Q: What does HSE06 give for trigonal Ca2 H1 P1 [No. 164]?
A: The mass per unit volume is 1.927 g/cm^3, the mean nearest-neighbour (NN) spacing is 2.838 Å, the cell length a is 4.044 Å, the unit-cell parameter c is 6.823 Å and the average P-site bond length (6 nearest neighbors) is 2.780 Å.

Q: What does r2SCAN give for Mg3ZnTe4 [I-42m]?
A: The mass per unit volume is 4.149 g/cm^3, the mean nearest-neighbour (NN) spacing is 2.715 Å, the cell length a is 6.383 Å, the unit-cell parameter c is 12.74 Å and the average Te-site bond length (4 nearest neighbors) is 2.763 Å.

Task: estimate the r2SCAN result for La5YAu4Hg2 [I4mm].
Answer: mass per unit volume 10.07 g/cm^3, mean nearest-neighbour (NN) spacing 3.217 Å, cell length a 5.351 Å, unit-cell parameter c 22.72 Å and average Hg-site bond length (14 nearest neighbors) 3.521 Å

Q: What does r2SCAN give for orthorhombic B1 Ga4 Sb5 [No. 44]?
A: The mass per unit volume is 5.647 g/cm^3, the mean nearest-neighbour (NN) spacing is 2.508 Å, the cell length a is 4.209 Å, the cell length b is 21.08 Å, the unit-cell parameter c is 5.956 Å and the average B-site bond length (4 nearest neighbors) is 2.373 Å.

Task: estimate the PBEsol result for monoclinic Hg6 S3 Se1 Te2 [No. 12].
Answer: mass per unit volume 9.817 g/cm^3, mean nearest-neighbour (NN) spacing 2.729 Å, cell length a 13.48 Å, cell length b 3.983 Å, unit-cell parameter c 11.43 Å and lattice angle β of the conventional cell 115.8 degrees

Task: estimate the r2SCAN result for W3TaSi2C6 [P3m1].
Answer: mass per unit volume 9.775 g/cm^3, mean nearest-neighbour (NN) spacing 1.972 Å, cell length a 3.156 Å, unit-cell parameter c 16.95 Å and average Ta-site bond length (4 nearest neighbors) 2.067 Å

Task: estimate the r2SCAN result for tetragonal O4 Sn1 Ti1 [No. 119] (1/1 superlattice).
Answer: mass per unit volume 5.032 g/cm^3, mean nearest-neighbour (NN) spacing 1.989 Å, cell length a 3.861 Å, unit-cell parameter c 10.21 Å, average distance between Ti and its 6 nearest neighbours 1.984 Å and average distance between Sn and its 6 nearest neighbours 2.046 Å

Q: What does PBEsol give for Pd3WSe5 [R3]?
A: The mass per unit volume is 9.060 g/cm^3, the mean nearest-neighbour (NN) spacing is 2.476 Å, the cell length a is 6.575 Å, the unit-cell parameter c is 13.19 Å and the average W-site bond length (3 nearest neighbors) is 2.402 Å.

Q: What does r2SCAN give for rock-salt MgO (uniaxial strain ∥ [110]: +0.8%)?
A: The mass per unit volume is 3.583 g/cm^3, the mean nearest-neighbour (NN) spacing is 2.097 Å, the minimum first-shell coordination distance d_min of O is 2.097 Å, the maximum distance from O to its first-shell neighbors is 2.110 Å and the mean transverse strain ε_trans is -0.134 %.
Experimentally, unstrained MgO (periclase, Fm-3m) has a density of 3.58 g/cm³ (298 K).

Task: estimate the r2SCAN result for tetragonal ordered In0.4Ga0.6As [No. 119].
Answer: mass per unit volume 5.410 g/cm^3, mean nearest-neighbour (NN) spacing 2.517 Å, cell length a 4.126 Å, unit-cell parameter c 29.33 Å and average As-site bond length (4 nearest neighbors) 2.533 Å

Task: estimate the r2SCAN result for tetragonal Mg4 Nb1 O4 S1 [No. 87].
Answer: mass per unit volume 4.191 g/cm^3, mean nearest-neighbour (NN) spacing 2.093 Å, cell length a 7.038 Å, unit-cell parameter c 4.578 Å, average distance between O and its 6 nearest neighbours 2.222 Å and average distance between S and its 6 nearest neighbours 2.371 Å

Task: estimate the r2SCAN result for BaPbF2Br2 [P4mm].
Answer: mass per unit volume 6.304 g/cm^3, mean nearest-neighbour (NN) spacing 2.840 Å, cell length a 4.367 Å, unit-cell parameter c 7.492 Å and average Pb-site bond length (4 nearest neighbors) 2.594 Å